DFT results

According to r2SCAN+rVV10, an inhibitor layer of (dimethylamino)dimethyl(octyl)silane (bound by SiMe2(nOct)(NMe2) → SiC12H28N* + ½ H2) on clean Mo(110) surface (1.54 nm² periodic slab, molecular surface concentration 0.7 nm⁻²) has an average Si-Mo bond length to the surface of 3.15 angstrom, an average C-Mo bond length to the surface of 2.39 angstrom, an average N-Mo bond length to the surface of 2.39 angstrom, a mean Bader charge of the largest adsorbed fragment of a molecule of -0.77 e and a Δμz of the cell relative to the uninhibited surface, with z along the outward normal and positive meaning positive end outward of 1.00 e Å.